DFT results

formula	symmetry	method	CIE 1976 lightness	a* value	color parameter b*	metric chroma C*_ab
La2Ni2Al	No. 65	r²SCAN	81	-2	3	3
NbNi7As2	No. 139	r²SCAN	82	0.00	4	4
Ca3NiAl3Ge2	P-62m	r²SCAN	80	-4	9	10
Y2AuAl	P4/mmm	r²SCAN	77	-1	4	4
MoPt2Cu	No. 123	r²SCAN	82	1	-4	4
Rh2IrPt2	No. 71	r²SCAN	92	0.00	2	2
full-Heusler Ru2CrAl	-	r²SCAN	83	1	0.00	1
AgIn6Sn	P-1	r²SCAN	92	1	0.00	1
Lu5Pb3	No. 193	r²SCAN	78	0.00	1	1
Y2Ag2Al3	No. 63	r²SCAN	77	-3	8	9
CaLaRh	No. 166	r²SCAN+rVV10	75	0.00	1	1
La2RuSi3	Fmmm	r²SCAN	74	-1	1	1
Zr2Cd	I4/mmm	r²SCAN	79	3	-2	4
ZrPtAg	No. 107	r²SCAN	74	-2	11	11
Ca2Cu2Si3	No. 63	r²SCAN	70	-1	-7	7
MnFeCoSb	No. 216	r²SCAN	76	-4	-5	6